Computed values

r²SCAN gives the (0001) surface of Ba2CaPt7B2 (space group R-3m) (ending in half a plane of Pt over Ba) a work function of 2.32 eV. HSE predicts that a random alloy of Ni0.625Cu0.375WO4 (space group P2/c) has a calculated E_g of 3.09 eV. r²SCAN gives CuAl2-type NiTa₂(101) (Ta termination above Ni) a Δz of surface Ta (positive away from the slab center) of -0.20 angstrom. HSE predicts that FeZnCu₄Ge₂S₈(102) (space group Amm2, #38) (ZnGeS₂ termination above Cu₂S₂, from the bulk band edges) has an electron affinity (EA) of 3.98 eV. r2SCAN on a learned potential's paths gives interstitial Se (Seᵢ) diffusion in Nb₃Se₄ (space group P6₃/m, #176) (path: the easiest) an E_mig of 0.20 eV. HSE predicts that Na₂MnS₂O₈(111̄) (space group C2/c, #15) (a half layer of O termination above MnO₃, from the bulk band edges) has an IP of 7.83 eV. r2SCAN+rVV10 predicts that a random alloy of Cu₂Cd₀.₆Zn₀.₄GeTe₄ (space group I4̄2m, #121) has an average volume per atom of 27.6 Å3/atom. HSE predicts that the (010) surface of Sr2Co(PO4)2 (space group P21/c) (ending in Sr over O, from the bulk band edges) has an electron affinity (EA) of 0.99 eV. r2SCAN+U gives PtNiF₆(0001) (space group R3̄, #148) (a half layer of Ni termination above 3 F) a Δz of surface Ni (positive away from the slab center) of -2.10 angstrom. r²SCAN predicts that Au₃RuLa₄(100) (space group Pm, #6) (a half layer of LaAu termination above La and, on the other side, a half layer of LaAu termination above Au) has a mean surface excess energy per unit area of 0.92 J m⁻² and an average of the principal surface stresses (mean of both faces, tension positive) of 0.9 N/m. r2SCAN+rVV10 gives La₆AsTe₃S₂(010) (space group C2/m, #12) (La₂TeS termination above La₂AsTe) a work function of 2.45 eV. r2SCAN+U+rVV10 predicts that Mn₃GeCl₈ (space group R3̄m, #166) has a M_tot (monolayer) of 15 μB per formula unit, a vertical distance between the top and bottom atoms of a layer of 2.84 angstrom, a lattice strain on going from bulk to free-standing monolayer of -0.2 %, a bulk interlayer spacing of 5.81 angstrom and a shortest distance between atoms in adjacent layers of 3.65 angstrom.